First-principles data

r2SCAN gives Ca3Mg4 (P63/m) a calcium electric field gradient (Vzz) of -1.04 ×10²¹ V/m², a (Vxx − Vyy)/Vzz at the Ca site of 0.43, a magnitude of CQ(Ca) of 1.02 MHz and a position of the highest-frequency peak in the calcium NQR spectrum of 0.215 MHz. r2SCAN predicts that Ra3Sc2O5F2 (I4/mmm) has a scandium electric field gradient (Vzz) of 4.56 ×10²¹ V/m², a (Vxx − Vyy)/Vzz at the Sc site of 0.00, a magnitude of CQ(Sc) of 24.3 MHz, a position of the highest-frequency peak in the scandium NQR spectrum of 5.20 MHz, a fluorine electric field gradient (Vzz) of 0.96 ×10²¹ V/m² and a (Vxx − Vyy)/Vzz at the F site of 0.00. r2SCAN predicts that Ba2CaF6 (Immm) has a barium electric field gradient (Vzz) of -3.14 ×10²¹ V/m², a (Vxx − Vyy)/Vzz at the Ba site of 0.22, a magnitude of CQ(Ba) of 17.9 MHz, a position of the highest-frequency peak in the barium NQR spectrum of 9.03 MHz, a calcium electric field gradient (Vzz) of -1.17 ×10²¹ V/m² and a (Vxx − Vyy)/Vzz at the Ca site of 0.28. r2SCAN+rVV10 predicts that Cs2LiTlBr6 (Fm-3m) has a cesium electric field gradient (Vzz) of 0.00 ×10²¹ V/m², a lithium electric field gradient (Vzz) of 0.00 ×10²¹ V/m², a thallium electric field gradient (Vzz) of 0.00 ×10²¹ V/m², a bromine electric field gradient (Vzz) of 31.1 ×10²¹ V/m², a (Vxx − Vyy)/Vzz at the Br site of 0.00 and a magnitude of CQ(Br) of 232 MHz. r2SCAN gives Nb4CoNi (I422) a niobium electric field gradient (Vzz) of 4.54 ×10²¹ V/m², a (Vxx − Vyy)/Vzz at the Nb site of 0.94, a magnitude of CQ(Nb) of 35.1 MHz, a position of the highest-frequency peak in the niobium NQR spectrum of 5.41 MHz, a cobalt electric field gradient (Vzz) of 1.58 ×10²¹ V/m² and a (Vxx − Vyy)/Vzz at the Co site of 0.00. r2SCAN+rVV10 gives C12H17ClFNO (P21) a fluorine electric field gradient (Vzz) of 27.2 ×10²¹ V/m² and a (Vxx − Vyy)/Vzz at the F site of 0.17. r2SCAN+rVV10 predicts that C10H9N3O2S (P-1) has a sulfur electric field gradient (Vzz) of 5.04 ×10²¹ V/m², a (Vxx − Vyy)/Vzz at the S site of 0.07, a magnitude of CQ(S) of 8.46 MHz and a position of the highest-frequency peak in the sulfur NQR spectrum of 4.24 MHz. r2SCAN predicts that CaZn2Ga4 (C2/m) has a calcium electric field gradient (Vzz) of -0.48 ×10²¹ V/m², a (Vxx − Vyy)/Vzz at the Ca site of 0.52, a magnitude of CQ(Ca) of 0.478 MHz, a position of the highest-frequency peak in the calcium NQR spectrum of 0.099 MHz, a zinc electric field gradient (Vzz) of -6.09 ×10²¹ V/m² and a (Vxx − Vyy)/Vzz at the Zn site of 0.42.